First-principles data

orthorhombic AlMnGe in Pmmn, spins up-down-up-down | GGA-PBEsol | unit cell dimension a 3.877 angstrom | b-axis length 3.876 angstrom | unit cell dimension c 5.834 angstrom | ρ 5.854 g/cc | mean nearest-neighbor separation 2.513 angstrom; vs lab value: AlMnGe (tetragonal, P4/nmm): density = 5.65 g/cm³
trigonal Al<sub>2</sub>Cd<sub>2</sub>Te<sub>4</sub>Se in P-3m1 | r2SCAN+D3(BJ) | calculated E<sub>g</sub>^dir 0.820 eV
trigonal In<sub>3</sub>Cu<sub>4</sub>Ni<sub>4</sub>Pd in P3m1, at 6 GPa | AM05 | D(E) averaged from about 0.4 eV below to about 0.4 eV above E<sub>F</sub> 0.523 states/eV per atom
trigonal Pb<sub>2</sub>Sn<sub>4</sub>STe<sub>5</sub> in P3m1, +3% uniaxial strain along [11-20] | HSE | calculated E<sub>g</sub>^dir 0.565 eV
orthorhombic Fe<sub>3</sub>Mn<sub>5</sub> in Cmmm | MEAM (force field) (remark: without LO-TO splitting) | highest Γ-point phonon frequency 212 1/cm
trigonal Al<sub>2</sub>FeV<sub>3</sub>C<sub>2</sub> in P3m1 | GGA-PBEsol | D(E) averaged from about 0.2 eV below to about 0.2 eV above E<sub>F</sub> 0.538 states/eV per atom | electron spin polarization in an energy window around E<sub>F</sub> -12.61 % | maximum site-projected spin moment 1.389 μ_B
L10 PtFe in P4/mmm, +0.8% biaxial strain in the (001) plane | GGA-PBEsol (remark: not the ground state) | out-of-plane strain normal to (001) -0.817 %
cubic MnKCl<sub>3</sub> in Pm-3m, -1% biaxial strain in the (111) plane | r²SCAN (remark: doubtful) | direction-averaged hole mass m<sub>h</sub> (harmonic mean) 1.249 m_0
MoFe2B4 in Immm | WC | D(E) averaged from about 0.2 eV below to about 0.2 eV above E<sub>F</sub> 0.522 states/eV per atom | electron spin polarization in an energy window around E<sub>F</sub> -61.26 % | maximum site-projected spin moment 0.703 μ_B
monoclinic SnTiSSe<sub>3</sub> in Cm | r2SCAN+D3(BJ) | D(E) averaged from about 0.2 eV below to about 0.2 eV above E<sub>F</sub> 0.241 states/eV per atom
tetragonal Zn<sub>4</sub>PdPt<sub>5</sub> in P4/mmm | DFT-LDA | D(E) averaged from about 0.2 eV below to about 0.2 eV above E<sub>F</sub> 0.418 states/eV per atom
rhombohedral CuLaF<sub>6</sub> in R-3m | r²SCAN (remark: doubtful) | electron effective mass 1.25 m_0
trigonal Mn<sub>3</sub>SnSTe<sub>3</sub> in P3m1 | GGA-PBEsol | ρ 4.778 g/cc | mean nearest-neighbor separation 2.630 angstrom | unit cell dimension a 4.588 angstrom | unit cell dimension c 13.31 angstrom | avg. NN distance at the Mn site (4 neighbors) 2.709 angstrom
In2ZrBr2I4 in C2/m | GGA-PBEsol | electron effective mass 0.96 m_0
orthorhombic TiW<sub>2</sub> in Cmcm | r2SCAN+SOC | D(E) averaged from about 0.2 eV below to about 0.2 eV above E<sub>F</sub> 0.853 states/eV per atom
tetragonal NiCaSb<sub>2</sub> in P4/nmm | SevenNet-0 (machine-learned potential) | minimum optical phonon frequency ω<sub>min</sub> at the Γ point (imaginary modes negative) -58.08 1/cm